Simulation summary

Task: estimate the MS-B86bl result for tetragonal Ta4Re3 [I4/mmm] (remark: doubtful: it includes the strain energy of another functional's geometry).
Answer: energy of formation -0.40 eV/atom

Task: estimate the PET-OMat-S (machine-learned potential) result for orthorhombic BaPb3S4 [Cmmm].
Answer: energy of formation -0.92 eV/atom